{"formula": "beta-gallia", "case": "complex of an iron substitutional on gallium and a lithium substitutional on gallium, S = 5/2 center of charge -2 and roughly C1 symmetry, on one Ga site coordinated by 6 O at 2.00 Å on average and another by 6 O at 2.00 Å on average", "xc": "r²SCAN on HSE06 geometries", "net spin on all the Fe atoms [electrons]": 4.17, "net spin on all the Ga atoms [electrons]": 0.05, "net spin on all the Li atoms [electrons]": 0.00, "net spin on all the O atoms [electrons]": 0.78}